gaseous MoCl3(NEt2), name: trichloro(diethylamido)molybdenum by ωB97M-V//ωB97X-D3(BJ) → energy change of the cation on relaxation from the neutral geometry -0.43 eV, energy change on structural relaxation of the anion after vertical electron attachment -0.73 eV
gaseous TaF3Cl, name: chlorotrifluorotantalum by ωB97M-V//ωB97X-D3(BJ) → energy change of the cation on relaxation from the neutral geometry -1.19 eV, energy change on structural relaxation of the anion after vertical electron attachment -0.96 eV
gaseous Mo(SiMe3)F5, name: pentafluoro(trimethylsilyl)molybdenum by ωB97M-V//ωB97X-D3(BJ) (remark: the neutral has a lower form) → ΔE for cation relaxation from the neutral equilibrium structure to a rearranged structure -3.47 eV
gaseous GeH2(PMe3), name: dihydrido(trimethylphosphine)germanium by ωB97M-V//ωB97X-D3(BJ) → energy change of the cation on relaxation from the neutral geometry -0.76 eV
gaseous P(iPr)Cl2, name: dichloro(isopropyl)phosphine by ωB97M-V//ωB97X-D3(BJ) → energy change of the cation on relaxation from the neutral geometry -0.58 eV
gaseous BMe2(PH3), name: dimethyl(phosphine)boron by ωB97M-V//ωB97X-D3(BJ) → energy change of the cation on relaxation from the neutral geometry -0.49 eV
gaseous FeCpMe(CO), name: carbonyl(cyclopentadienyl)(methyl)iron by ωB97M-V//ωB97X-D3(BJ) (remark: a ground state's spin is unsure) → energy change of the cation on relaxation from the neutral geometry -0.31 eV
gaseous Ga(CF3)3, name: tris(trifluoromethyl)gallium by ωB97M-V//ωB97X-D3(BJ) → energy change of the cation on relaxation from the neutral geometry -1.36 eV, energy change on structural relaxation of the anion after vertical electron attachment -0.86 eV